RPBE molecular dynamics run on a-Si3N4 with F and NH (rearranged structure), one impact of a neutral 50 eV Ar atom, tilted 30° from normal incidence, impact parameter 1.59 Å relative to H 1.0 Å under the top and 1.66 Å relative to N 1.8 Å under the top, 0 K (remark: not checked against measurements; one trajectory, not a mean; a learned potential made the glass) finished: maximum depth d_max of Ar below the topmost host atom (negative above it) = 3.16 angstrom, maximum recoil energy of any slab atom = 13.91 eV
r2SCAN molecular dynamics run on clean Ru(0001), one impact of a neutral 35 eV Ar atom, incidence along the surface normal, lateral distance 0.77 Å to an Ru atom at the top and 1.30 Å to an Ru atom 2.0 Å below the top, slab temperature 0 K (remark: one trajectory, not a mean) finished: maximum depth d_max of Ar below the topmost host atom (negative above it) = -0.94 angstrom, closest-approach distance r_min of the projectile to any ruthenium atom = 1.47 angstrom, maximum recoil energy E_r,max of Ru slab atoms = 13.04 eV
r2SCAN molecular dynamics run on free sheet of graphene, one impact of a neutral 25 eV Ar atom, incident along the normal, aimed at a point 0.1 Å from the highest C atom, on a line that passes 0.10 Å from C at the top and 1.36 Å from C at the top, slab at 0 K (remark: one trajectory, not a mean) finished: maximum depth d_max of Ar below the topmost host atom (negative above it) = -0.75 angstrom, closest-approach distance r_min of the projectile to any carbon atom = 1.52 angstrom, maximum recoil energy E_r,max of C slab atoms = 2.92 eV
RPBE molecular dynamics run on (100)-oriented Si slab with a 2×1 reconstruction and every dimer atom singly terminated by Cl, one impact of a neutral 50 eV Ar atom, incident at 55° from the normal, on a line that passes 0.91 Å from Cl 1.9 Å above the top and 1.65 Å from Si 1.2 Å below the top, slab at 0 K (remark: not checked against measurements; one trajectory, not a mean) finished: maximum depth d_max of Ar below the topmost host atom (negative above it) = 0.52 angstrom, maximum recoil energy of any slab atom = 18.21 eV